[PBEsol + non-self-consistent spin-orbit coupling on rescaled r²SCAN geometries] iridium (No. 225), unsupported (110) film with a thickness of 0.68 nm, made, slab of 5 atomic layers, ordered O adlayer (9.5 atoms/nm²) on the top surface, 300 K, transport along [001] (remark: not checked against measurements; for the clean film: functionals differ widely on its moments): ballistic conductance relative to the clean film along the same crystal direction = 0.737
[PBEsol on rescaled r²SCAN geometries] nickel monoaluminide (No. 221), unsupported (100) film with a thickness of 0.72 nm, made, 5 atomic layers, Al-terminated on both sides, ordered H adlayer of 6.1 atoms/nm² on the top surface, T = 300 K, transport along [011] (remark: not checked against measurements; for the clean film: a slightly lower magnetic state may exist): ballistic conductance relative to the clean film along the same crystal direction = 0.666
[r²SCAN] MoSi2 (I4/mmm), free-standing 0.78 nm thick (001) film, 6 atomic layers, both faces Si-terminated and cut 1.29 Å above the next Mo layer, with 9.7 Cl atoms/nm² adsorbed in an ordered layer on the top face, 300 K, current along [110] (remark: not checked against measurements; the adsorbed atoms are so close that they probably repel and overlap; for the clean film: very sensitive to the Fermi level): ballistic conductance relative to the clean film along the same crystal direction = 1.57
[PBEsol on rescaled r²SCAN geometries] molybdenum monophosphide (No. 187), unsupported (0001) film with a thickness of 0.8 nm, made, 5 atomic layers, Mo-terminated on both sides, ordered Cl adlayer of 5.5 atoms/nm² on the top surface, T = 300 K, transport along [11-20] (remark: not checked against measurements; the adsorbed atoms are so close that they probably repel and overlap; for the clean film: functionals differ widely on its moments): ballistic conductance relative to the clean film along the same crystal direction = 0.688
[PBEsol on rescaled r²SCAN geometries] molybdenum (No. 229), unsupported (100) film with a thickness of 0.63 nm, made, slab of 4 atomic layers, ordered H adlayer (10.1 atoms/nm²) on the top surface, 300 K, transport along [001] (remark: not checked against measurements; for the clean film: functionals differ widely on its moments): ballistic conductance relative to the clean film along the same crystal direction = 0.813
[PBEsol on rescaled r²SCAN geometries] Rh (Fm-3m), free-standing 0.76 nm thick (100) film, 4 atomic layers, with 6.9 N atoms/nm² adsorbed in an ordered layer on the top face, 300 K, current along [011] (remark: not checked against measurements; for the clean film: functionals differ widely on its moments): ballistic conductance relative to the clean film along the same crystal direction = 0.533